{"formula": "monoclinic ZrO2", "sg": "P21/c", "case": "N on O's site next to Nb on Zr's site, charge -1, spin 1/2, on the O site with 4 Zr at a mean 2.21 Å, about C1 symmetry, nucleus: Zr with 6 O at 2.07 to 2.31 Å and 1 N at 2.19 Å, 3.34 Å from the atom with the most spin", "xc": "DD-PBE0 on HSE06 geometries", "remark": "hardly checked against measurements for such a metal; the isotropic part lacks core polarization", "⁹¹Zr dipolar hyperfine term T (A∥ = a_iso + 2T) [MHz]": -0.98}
{"formula": "step Ir(1,5-COD)(Cp)* + O* ⟶ Ir(cyclo[CCH2CH2CHCHCH2CH2CH])(Cp)* + OH* on the (211) surface of Ir", "case": "cod: 1,5-cyclooctadiene", "xc": "r²SCAN+rVV10//rev-vdW-DF2", "remark": "this method puts whole depositions too far uphill; an adsorbate's ring lies on the surface, and has nearly left its metal", "energy of reaction with all species adsorbed separately [eV]": -1.28}
{"formula": "amorphous In-Ga-O with In:Ga = 1:5", "case": "Ga atom (bonded to 4 O; 3.48 Å from the defect) at an O vacancy (charge +2; the missing O was bonded to 3 Ga; nearest metals Ga at 1.8 Å, Ga at 2.0 Å, Ga at 2.3 Å, Ga at 2.5 Å and Ga at 3.2 Å)", "xc": "r2SCAN", "remark": "not checked against measurements; a learned potential made the glass; includes a lasting rearrangement of the glass; without the cell's charged background, about 0.2 eV higher per unit of positive charge; with the core hole its sign may differ", "ΔEB(Ga 1s, initial state) with respect to the pristine-film Ga average [eV]": 0.06, "Ga 1s BE shift (initial state only, same atom, defective minus pristine) [eV]": 0.13}
{"formula": "Re single atom + 2 V_Se2 (adjacent columns) in free-standing 1H-WSe2 monolayer", "xc": "r²SCAN+rVV10", "remark": "not checked against measurements; leaving the opening costs more; at its deepest site the atom has taken the place of one W, which it pushed off", "ΔE‡ for passage through the sheet from the most stable site [eV]": 0.77}
{"formula": "hydroxylated m-HfO2(-111) slab, 2.3 OH nm⁻² terminal and 2.3 OH nm⁻² bridging", "case": "recoil ejection of H from the surface, H knocked outward at 0° to the surface normal, no atom higher, 1 H-O bond to the substrate, 1.31 nm² supercell at 0 K", "xc": "r2SCAN", "remark": "not checked against measurements", "frozen-geometry removal energy E_rem of neutral H [eV]": 5.04}
{"formula": "clean RuAl(110)", "case": "ordered monolayer of the carboxylic acid C11H5F17O2 (R-COOH → RCOO* + ½ H2, R = 1H,1H,2H,2H-perfluorodecyl), coverage 2.66 molecules nm⁻², 1 per surface cell", "xc": "BEEF-vdW on rev-vdW-DF2 geometries", "remark": "not checked against measurements; r2SCAN+rVV10's magnetism here may be an artefact", "energy of reaction per attached molecule starting from the unfunctionalised substrate and the gas (negative if downhill) [eV]": -1.91, "substrate workfunction (WF) before SAM deposition [eV]": 4.91}
{"formula": "an extra Cl atom in amorphous Ta50Si20N30", "case": "in one cell, at the highest saddle of the easiest endless path, with nearby atoms Ta 2.24, Si 2.40, Ta 2.41, N 2.51, Ta 2.54 Å away, without zero-point energy", "xc": "RPBE on rescaled r²SCAN geometries", "remark": "not checked against measurements; the glass itself settled at a site, which makes this unsure; for H in metallic glasses such barriers are mostly above the measured ones; a learned potential made the glass", "diffusion activation energy ED [eV]": 4.05}
{"formula": "sapphire (Al2O3)", "case": "Si-H pair (Si_{Al}–H_{i}), spin magnetic moments of 1 and 0 μB in charge states -1 and -2, respectively, metastable in charge state -1", "xc": "DD-r²SCAN", "remark": "it has rearranged away from the named sites", "trap level Et − Ev (2-/-) [eV]": 7.73, "trap depth Ec − Et (2-/-) [eV]": 2.42}
{"formula": "amorphous In-Zn oxide (In:Zn = 1:2)", "case": "In atom (bonded to 5 O; 3.49 Å from the defect) at an O vacancy holding one H (charge -1; as H on metal; the missing O was bonded to 2 In and 2 Zn; nearest metals Zn at 1.9 Å, In at 2.1 Å, Zn at 2.4 Å, In at 2.5 Å and Zn at 2.9 Å)", "xc": "r2SCAN", "remark": "such values missed their lab check, which had only other elements; a learned potential made the glass; it may ionize in a larger cell; metals trap two of the electrons, and in HSE06 such forms are almost never as stable as charge +1; includes a lasting rearrangement of the glass", "¹¹⁵In NQCC (C_Q) [MHz]": -234, "asymmetry parameter of the nuclear quadrupole interaction": 0.76}
{"formula": "the reaction CH2CHNH2* → CHCHNH2* + H* on Al-terminated Ni2Al3(10-11)", "xc": "harmonic transition-state theory on rev-vdW-DF2", "remark": "this method missed its lab check on barriers; a much lower path may exist", "log10 of the forward rate constant in s⁻¹ at 200 °C": -1.4, "log10 of the forward rate constant in s⁻¹ at 300 °C": 1.2, "log10 of the forward rate constant in s⁻¹ at 400 °C": 3.1, "common logarithm of the rate constant of the back reaction in s⁻¹ per site, at 300 °C and unit coverages": 1.6, "log10 of the reactive uptake coefficient per gas-surface collision at T = 300 °C": 0.0}
{"formula": "2H-MoSe2 (P63/mmc) with Os on 4.17% of the Mo sites (6.7×10²⁰ cm⁻³)", "case": "bulk layered crystal, periodic array of neutral dopants, at the undoped r2SCAN+rVV10 lattice, site symmetry mm2, no spin-orbit coupling", "xc": "HSE06 on r²SCAN+rVV10 geometries", "remark": "not checked against measurements; another form is close in energy, and other methods may prefer it", "height of the conduction valley at 0.25 of the K-to-H distance above the conduction band minimum in the pristine host [eV]": 0.170, "Δ(E_valley − E_CBM) on doping for the conduction valley at fraction 0.25 from K toward H [eV]": 0.036, "E_VBM − Ev(K) in the undoped host [eV]": 0.272, "change on doping in the depth of the valence valley at K below the valence band edge [eV]": -0.021}
{"formula": "near-interface Ga_Hf in an a-HfO2/a-In3GaZn2O8 stack", "case": "5.8 Å from interface 2 in a-HfO2, coordinated by 6 O", "xc": "r2SCAN", "remark": "one site in one model; a metastable level in HSE06; involves a charge at which the stack's own anions bond to each other; the same calculation in HSE06 missed its lab check", "trap energy ET − EV for the +1/0 transition, with respect to the a-In3GaZn2O8 valence band [eV]": 0.61}